First-principles data

Task: estimate the r²SCAN result for Ag2 In1 Y6 (Immm, orthorhombic).
Answer: density 5.62 g/cm³, energy above competing phases 37 meV/atom, cohesive energy 3.93 eV/atom and states at Fermi level 0.91 per eV per atom